[DFT-r2SCAN] Ni₄BiAs₃ (Cmcm): energy of formation = -0.18 eV per atom
[DFT-r2SCAN] Ag₃PdGaO₄ (P2₁/m): energy of formation = -0.79 eV per atom